optB88-vdW//rev-vdW-DF2 predicts that the reaction CH2NCH* → CH2NC* + H* on Ni-terminated δ-Ni2Si(100) (axes b < a < c) (remark: the same calculation in rev-vdW-DF2 missed its lab check) has an activation energy from the adsorbed reactant of 1.01 eV.
r2SCAN+rVV10//rev-vdW-DF2 predicts that the reaction Al(CH3CH(CH2)CH3)2(Me-amd)* → Al(CH3CH(CH2)CH3)(Me-amd)* + CH3CH(CH2)CH3* on Al-terminated θ-CuAl2(001) (Me-amd: N,N'-dimethylacetamidinate) (remark: the same calculation in rev-vdW-DF2 missed its lab check) has an activation energy from the adsorbed reactant of 0.69 eV and a transition-state energy relative to the gas-phase reactant of -1.42 eV.
r2SCAN+rVV10//rev-vdW-DF2 gives the reaction Mo(cyclo[CCHCHCHCHCH])* → Mo* + cyclo[CCHCHCHCHCH]* on Mo(321) precovered with 7.2 C per nm² (1.11 nm² cell) (remark: the same calculation in rev-vdW-DF2 missed its lab check on clean surfaces' barriers; the surface itself rearranges; the layer rearranges into a higher form than its reference, and a lower one may exist; the barrier may be far too high, as the path may not begin at the reactant's lowest pose) an activation energy from the adsorbed reactant of 1.47 eV and a reverse activation barrier from the separately adsorbed products of 1.75 eV.
optB88-vdW//rev-vdW-DF2 predicts that the reaction Ru(C2H5)(CO)2* → Ru(CO)2* + C2H5* on Ru(10-11) (remark: the same calculation in rev-vdW-DF2 missed its lab check; the barrier may be far too high, as the path may not begin at the reactant's lowest pose) has an activation energy from the adsorbed reactant of 0.52 eV.
RPBE//rev-vdW-DF2 predicts that CH3N(CH2)NH2(a) → CH2N(CH2)NH2(a) + H(a) on the Ir(111) facet has an activation energy from the adsorbed reactant of 0.78 eV.
r2SCAN+rVV10//rev-vdW-DF2 predicts that the Rh(111) surface step *Rh(acac)2 → *Rh(CH3C(O)CHC(CH2)O)(acac) + *H (acac: acetylacetonate) (remark: the same calculation in rev-vdW-DF2 missed its lab check; the slab's lower magnetic state isn't used) has an activation energy from the adsorbed reactant of 0.39 eV.
rev-vdW-DF2 predicts that the reaction TaCp(NH)(CO)2* → TaCp(NH)(CO)* + CO* on N-terminated ε-TaN(10-11) (remark: this method missed its lab check) has an activation energy from the adsorbed reactant of 0.37 eV.
optB88-vdW//rev-vdW-DF2 predicts that the reaction CH3N(CH2)NH2* → CH2N(CH2)NH2* + H* on Cu(111) (remark: the same calculation in rev-vdW-DF2 missed its lab check) has an activation energy from the adsorbed reactant of 1.00 eV.
optB88-vdW//rev-vdW-DF2 gives the reaction MoO(OH)Br2* → MoOBr2* + OH* on Mo/N-terminated β-Mo2N(001) (remark: the same calculation in rev-vdW-DF2 missed its lab check) an activation energy from the adsorbed reactant of 0.98 eV.
rev-vdW-DF2 predicts that surface decomposition of CHNH* to CNH* + H* on the Al termination of Al3Ta(110) (remark: this method missed its lab check) has an activation energy from the adsorbed reactant of 1.41 eV.
RPBE//rev-vdW-DF2 predicts that surface decomposition of CH3O* to CH3* + O* on the Si termination of Mo3Si(110) has an activation energy from the adsorbed reactant of 1.73 eV.
rev-vdW-DF2 gives CH3CH(CH2)CH3(ads) → CH3CH(CH)CH3(ads) + H(ads) on NiAl(110) with mixed Al/Ni termination (remark: this method missed its lab check) an activation energy from the adsorbed reactant of 0.74 eV.